DFT results

| crystal | case | functional | remark | result |
|---|---|---|---|---|
| Ru(0001) with one hcp-bound O atom per four top-layer Ru atoms (2×2 periodicity) | Cl atom (bonded to Si, and to Ru of the surface) of intact adsorbed SiCl2, areal coverage of 0.99 per square nanometer | r2SCAN ΔSCF on r2SCAN+rVV10 geometries | not checked against measurements; a bond of the surface opens | Cl 2p3/2 BE shift (after adding the work function of the surface without adsorbates, reference: Cl attached to Si in SiCl2 vapor) -2.15 eV; initial-state term of ΔEB(Cl 2p3/2) relative to Cl attached to Si in SiCl2 gas, after adding the work function Φ of the adsorbate-free surface 0.55 eV; core-hole screening part of the Cl 2p3/2 CLS relative to Cl bonded to Si in an isolated SiCl2 molecule, with the pre-adsorption surface work function added to the binding energy -2.70 eV |
| (101) face of alpha-cristobalite SiO2 carrying 4.9 hydroxyls per square nanometre as single silanols | Cl atom (in Cl2H2MoNO; bonded to Mo; accepting an H bond from O; one of 2 alike) of the adsorbed product of the step O-MoOCl3* + NH3 → O-MoOCl2(NH2)* + HCl (earlier: MoOCl4 binds at O-H and loses Cl as HCl), areal coverage of 0.61 per square nanometer | PBEsol ΔSCF on r2SCAN+rVV10 geometries | not checked against measurements; the product may have lower forms | Cl 2p3/2 binding energy minus that of Cl bonded to Mo in gaseous MoOCl4 -1.43 eV |
| bare α-Al2O3(0001) | Cl atom (bonded to Ti) of intact adsorbed TiCl4, coverage 0.73 per nm² | HSE06 ΔSCF on r2SCAN+rVV10 geometries | not checked against measurements; partly dissociated, with a bond stretched by over 18% | Cl 2p3/2 binding energy minus that of Cl bonded to Ti in gaseous TiCl4 -2.64 eV |
| monoclinic HfO2(-111) hydroxylated to 2.3 bridged and 2.3 terminal OH groups/nm² | Cl atom (in Cl4Mo; bonded to Mo, and to Hf of the surface; Cl-Mo 2.50 Å, Cl-surface Hf 2.68 Å; one of 2 alike) of the adsorbed product of the step O-H* + MoCl5 → O-MoCl4* + HCl, areal coverage of 0.76 per square nanometer | r2SCAN ΔSCF on r2SCAN+rVV10 geometries | not checked against measurements; the product may have lower forms | Cl 2p3/2 binding energy minus that of Cl bonded to H in gaseous HCl -3.68 eV; Cl 2p3/2 XPS shift due to initial-state effects, relative to H-bound Cl in HCl vapor -0.75 eV; screening term in ΔEB(Cl 2p3/2) relative to H-bound Cl in HCl(g) -2.93 eV |
| Si(100)-(2×1), with one H on each dimer atom | Cl atom (in Cl2HMoO; bonded to Mo; one of 2 alike) of reacted MoO2Cl2 (split into Cl2HMoO (with H from the slab, on Si) and O (on Si)), coverage 0.85 per nm² | HSE06 ΔSCF on r2SCAN+rVV10 geometries | not checked against measurements; other products may be lower; less sure, as electrons probably drifted into a level that the hole pulls down | Cl 2p3/2 binding energy minus that of Cl bonded to Mo in gaseous MoO2Cl2 -2.81 eV |
| pristine rhodium (111) substrate | Cl atom (bonded to 3 Rh of the surface) of reacted ClF3 (split into Cl (on Rh) and 3 × F (on Rh)), areal coverage of 1.01 per square nanometer | PBEsol ΔSCF on r2SCAN+rVV10 geometries | not checked against measurements; other products may be lower | Cl 2p3/2 chemical shift from chlorine bonded to 3 F in the free ClF3 molecule, vacuum-referenced by adding the adsorbate-free surface's work function -8.57 eV |
| 0.25 ML O(fcc)/Ir(111)-(2×2) | Cl atom (bonded to Ir of the surface) of reacted SiH2Cl2 (split into ClHSi (on Ir and O), OH (with O from the slab, with no bond to the surface) and Cl (on Ir)), areal coverage of 0.98 per square nanometer | PBEsol ΔSCF on r2SCAN+rVV10 geometries | not checked against measurements; other products may be lower | Cl 2p3/2 BE shift (after adding the work function of the surface without adsorbates, reference: Cl attached to Si in SiH2Cl2 vapor) -3.38 eV |
| pristine molybdenum (110) substrate | Cl atom (in Cl3W; bonded to W, and to 2 Mo of the surface; Cl-W 2.44 Å, Cl-surface Mo 2.60 to 2.65 Å) of the adsorbed product of the step WCl4* → WCl3* + Cl* (earlier: WCl5 dissociates at its bond to Cl), areal coverage of 0.89 per square nanometer | RPBE ΔSCF on r2SCAN+rVV10 geometries | not checked against measurements; the product may have lower forms | Cl 2p3/2 BE shift (after adding the work function of the surface without adsorbates, reference: Cl attached to H in HCl vapor) -3.23 eV |
| bare RuAl(110) | Cl atom (in Cl3Nb; bonded to Nb; Cl-Nb 2.31 Å) of reacted NbCl5 (split into Cl3Nb (on Al and Ru) and 2 × Cl (on Al and Ru)), coverage 1.00 per nm² | PBEsol ΔSCF on r2SCAN+rVV10 geometries | not checked against measurements; other products may be lower | Cl 2p3/2 BE shift (adsorbate-free surface's work function added, ref. average of the inequivalent Nb-bonded Cl atoms in NbCl5 gas) -2.66 eV |
| (0001) surface of β-Si3N4 with NH2 and NH coverages of 6.0 and 6.0 nm⁻² | Cl atom (in Cl3Hf; bonded to Hf) of the adsorbed product of the step N-H* + HfCl4 → N-HfCl3* + HCl, areal coverage of 0.67 per square nanometer | HSE06 ΔSCF on r2SCAN+rVV10 geometries | not checked against measurements; the product may have lower forms | Cl 2p3/2 binding energy minus that of Cl bonded to Hf in gaseous HfCl4 -4.04 eV |